Calculated properties

gaseous ZnCl(O2CH), name: chloro(formato)zinc | G0W0@ωB97X-D3(BJ)//ωB97X-D3(BJ) (remark: not checked against measurements) | binding energy of occupied level 14 (counted from the highest, with levels of like energy grouped) 24.7 eV | binding energy of occupied level 15 (counted from the highest, with levels of like energy grouped) 31.3 eV | binding energy of occupied level 16 (counted from the highest, with levels of like energy grouped) 34.4 eV
gaseous AlBr3(py), name: tribromo(pyridine)aluminium | G0W0@ωB97X-D3(BJ)//ωB97X-D3(BJ) (remark: not checked against measurements) | binding energy of occupied level 14 (counted from the highest, with levels of like energy grouped) 17.7 eV | binding energy of occupied level 15 (counted from the highest, with levels of like energy grouped) 19.4 eV | binding energy of occupied level 16 (counted from the highest, with levels of like energy grouped) 22.1 eV | binding energy of occupied level 17 (counted from the highest, with levels of like energy grouped) 23.2 eV | binding energy of occupied level 18 (counted from the highest, with levels of like energy grouped) 25.8 eV | binding energy of occupied level 19 (counted from the highest, with levels of like energy grouped) 26.7 eV
gaseous ZnH(OiPr), name: hydrido(isopropoxo)zinc | G0W0@ωB97X-D3(BJ)//ωB97X-D3(BJ) (remark: not checked against measurements) | binding energy of occupied level 14 (counted from the highest, with levels of like energy grouped) 24.3 eV | binding energy of occupied level 15 (counted from the highest, with levels of like energy grouped) 29.7 eV
gaseous AlBr3(NHMe2), name: tribromo(dimethylamine)aluminium | G0W0@ωB97X-D3(BJ)//ωB97X-D3(BJ) (remark: not checked against measurements) | binding energy of occupied level 14 (counted from the highest, with levels of like energy grouped) 22.8 eV | binding energy of occupied level 15 (counted from the highest, with levels of like energy grouped) 23.5 eV | binding energy of occupied level 16 (counted from the highest, with levels of like energy grouped) 23.6 eV | binding energy of occupied level 17 (counted from the highest, with levels of like energy grouped) 24.1 eV | binding energy of occupied level 18 (counted from the highest, with levels of like energy grouped) 30.5 eV